Simulation summary

| compound | space group | case | method | remark | result |
|---|---|---|---|---|---|
| monoclinic hafnium dioxide | P21/c, monoclinic | N_{O}–Ca_{Hf} pair, charge 0, spin 1/2, on the O site with 3 Hf at a mean 2.08 Å, about C1 symmetry, nucleus: O with 3 Hf at 2.05 to 2.12 Å, 2.53 Å from the atom with the most spin | r2SCAN on HSE06 geometries | in a test radical the isotropic part was over 25% off the all-electron value | isotropic part of the ¹⁷O hyperfine tensor -8.67 MHz; ¹⁷O dipolar hyperfine coupling T (A∥ = a_iso + 2T) -5.90 MHz |
| monoclinic ZrO2 | P21/c | W on Zr's site, charge -1, spin 3/2, about C1 symmetry, nucleus: O with 3 Zr at 2.14 to 2.25 Å and 1 W at 2.15 Å, 2.15 Å from the atom with the most spin | PBEsol on HSE06 geometries | - | isotropic part of the ¹⁷O hyperfine tensor 1.41 MHz; ¹⁷O dipolar hyperfine coupling T (A∥ = a_iso + 2T) 1.23 MHz; oxygen-17 quadrupole coupling constant (QCC) -1.82 MHz; atomic spin population (Voronoi partitioning) 0.080 electrons |
| theta-Al2O3 | C2/m | Ga on Al's site next to Si on Al's site, charge 0, spin 1/2, on the Al site with 4 O at a mean 1.77 Å and the Al site with 4 O at a mean 1.77 Å, about C1 symmetry, nucleus: O with 2 Al at 1.82 to 1.83 Å and 1 Ga at 1.84 Å, 3.34 Å from the atom with the most spin | DD-PBE0 on HSE06 geometries | this charge is never the stable one | isotropic part of the ¹⁷O hyperfine tensor -85.1 MHz; ¹⁷O dipolar hyperfine coupling T (A∥ = a_iso + 2T) -8.66 MHz; oxygen-17 quadrupole coupling constant (QCC) 3.50 MHz; atomic spin population (Voronoi partitioning) 0.061 electrons |
| HfZrO4 | Pc | Y on Zr's site, polar orthorhombic phase, Hf and Zr in alternate (001) planes, charge 0, spin 1/2, about C1 symmetry, nucleus: O with 2 Hf at 2.08 to 2.12 Å and 1 Zr at 2.21 Å, 2.71 Å from the atom with the most spin | r2SCAN on HSE06 geometries | a lower, rearranged state exists; in a test radical the isotropic part was over 25% off the all-electron value | isotropic part of the ¹⁷O hyperfine tensor -11.6 MHz; ¹⁷O dipolar hyperfine coupling T (A∥ = a_iso + 2T) -11.9 MHz |
| wurtzite ZnO | P63mc | Ag on Zn's site next to a vacancy of O, charge 0, spin 1/2, about Cs symmetry, nucleus: O with 4 Zn at 1.94 to 2.01 Å, 4.06 Å from the atom with the most spin, mean of 2 alike | r2SCAN on HSE06 geometries | this charge is never the stable one; in a test radical the isotropic part was over 25% off the all-electron value | isotropic part of the ¹⁷O hyperfine tensor -12.3 MHz; ¹⁷O dipolar hyperfine coupling T (A∥ = a_iso + 2T) -4.46 MHz |
| rutile stannic oxide | P42/mnm, tetragonal | vanadium dopant on a Sn site, charge 0, spin 1/2, about D2h symmetry, nucleus: O with 3 Sn at 2.05 to 2.06 Å, 3.63 Å from the atom with the most spin, mean of 4 alike | DD-PBE0 on HSE06 geometries | - | isotropic part of the ¹⁷O hyperfine tensor -0.72 MHz; ¹⁷O dipolar hyperfine coupling T (A∥ = a_iso + 2T) -0.21 MHz; oxygen-17 quadrupole coupling constant (QCC) 6.73 MHz; atomic spin population (Voronoi partitioning) 0.000 electrons |
| monoclinic gallia | - | point defect Pt_{Ga}, charge 0, spin 1/2, on the Ga site with 6 O at a mean 2.00 Å, about C1 symmetry, nucleus: O with 3 Ga at 1.89 to 2.11 Å and 1 Pt at 2.06 Å, 2.06 Å from the atom with the most spin | hybrid DFT (HSE06) | - | isotropic part of the ¹⁷O hyperfine tensor -12.6 MHz; ¹⁷O dipolar hyperfine coupling T (A∥ = a_iso + 2T) -2.91 MHz; oxygen-17 quadrupole coupling constant (QCC) -3.33 MHz; EFG asymmetry parameter η 0.66; atomic spin population (Voronoi partitioning) 0.013 electrons; site-projected net spin of s character (PAW sphere) 0.001 electrons |
| quartz (silicon dioxide) | P3221, trigonal | K_{i}–Zr_{Si} pair, charge 0, spin 1/2, about C1 symmetry, nucleus: O with 1 Si at 1.58 Å, 1 Zr at 2.03 Å and 1 K at 2.65 Å, 2.03 Å from the atom with the most spin | DD-PBE0 on HSE06 geometries | this charge is never the stable one | isotropic part of the ¹⁷O hyperfine tensor -1.74 MHz; ¹⁷O dipolar hyperfine coupling T (A∥ = a_iso + 2T) -3.21 MHz; oxygen-17 quadrupole coupling constant (QCC) -2.96 MHz; atomic spin population (Voronoi partitioning) 0.050 electrons |
| periclase (magnesia) | - | point defect S_{O}, charge +3, spin 1/2, about C1 symmetry, nucleus: O with 6 Mg at 2.07 to 2.14 Å, 5.51 Å from the atom with the most spin | r2SCAN on HSE06 geometries | this charge is never the stable one; in a test radical the isotropic part was over 25% off the all-electron value | isotropic part of the ¹⁷O hyperfine tensor -3.55 MHz; ¹⁷O dipolar hyperfine coupling T (A∥ = a_iso + 2T) -4.66 MHz |